Task: estimate the r2SCAN result for the O 1s core level of cubic LaAlO3 (space group Pm-3m) (reference: IrO2, in space group 136).
Answer: core-electron binding energy (CEBE) measured from the VB top 528.10 eV, core-electron binding energy shift (ΔCEBE) -1.90 eV, initial-state term of the binding energy shift ΔE_B -3.75 eV and BE shift due to core-hole screening 1.85 eV

Q: What does r2SCAN+rVV10 give for HfSc3Rb3Se8 (space group R-3m) (temp. 600 K)?
A: The a-axis κ_ph within one 100 nm crystallite is 1.0 W/m·K, the κ_L along b in a single 100 nm grain is 1.0 W/m·K and the lattice thermal conductivity along the c axis within a single 100 nm grain is 0.56 W/m·K.